With HISS+SOC, we obtain for In substituting for Ga (In_Ga) (site 5 of 5) in Ga5Al2Sb7 [Cm, monoclinic] (1/15 substitution) a calculated widest gap near the Fermi level of 1.006 eV and a calculated gap between filled and empty levels of 1.006 eV.
With hybrid DFT (HSE06), we obtain for Ru substituting for Rh (Ru_Rh) in BiRhF6 [R-3, rhombohedral] (1/4 substitution) (remark: doubtful: it relaxed to a cell whose proportions differ from the given one's by over 8%) a calculated widest gap near the Fermi level of 2.527 eV, a calculated gap between filled and empty levels of 2.527 eV, a net spin moment of the cell of 1 μB and a largest spin moment on one atom of 0.746 μB.
With hybrid DFT (HSE06), we obtain for Co2B2O5 [P-1] a calculated widest gap near the Fermi level of 4.467 eV, a calculated gap between filled and empty levels of 4.467 eV and a largest spin moment on one atom of 2.706 μB.
Calculations on Te substituting for Se (next to 1 In) in YInSe3 [P3m1] (1 in 27) with PBEsol0 yield a calculated widest gap near the Fermi level of 2.026 eV and a calculated gap between filled and empty levels of 2.026 eV.